Calculated properties

crystal, space group, functional, result
Bi₂UY, P4/mmm, HSEsol, calculated band gap 0.00 eV
Cu₃POSe₃, Cm, SevenNet-0 (machine-learned potential), formation energy from the elements -0.36 eV per atom